crystal	space group	case	theory	result
FeB₄(101̄0) slab	P6₃/mmc	7.4 Å film	DFT-PBEsol	surface formation energy 2.50 J/m^2
MgPb₃S₂Se₂(112̄0) slab	R3m	4.1 Å film	DFT-PBEsol	electron affinity (EA) 2.97 eV
HfCu₂	P6/mmm	-	vdW-DF3-opt2	mean density of states in a window of roughly ±0.2 eV centred on E_F 0.484 states/eV per atom; average Fermi velocity 4.525 10⁵ m/s
Ga₃PAsSb	P4̄m2	tin on the arsenic site (Sn_As), 1 in 4	SevenNet-0 (machine-learned potential)	substitutional energy 1.02 eV
MoGeO4	I41md	(110) surface, 6.8 Å film	DFT-PBEsol	electron affinity (EA) 5.07 eV
SrNi₂Al₉	P6/mmm	palladium on the nickel site (Pd_Ni), 1 in 12	DFT (r2SCAN)	mean density of states in a window of roughly ±0.4 eV centred on E_F 0.325 states/eV per atom
Ba₂Al	I4/mmm	mercury on the aluminum site (Hg_Al), 1 in 9	DFT-PBEsol	mean density of states in a window of roughly ±0.4 eV centred on E_F 0.879 states/eV per atom
TaW2CN2	P3m1	neutral N vacancy (next to 3 Ta and 3 W), 24-atom cell, from the pure elements	DFT-PBEsol	E_f 2.94 eV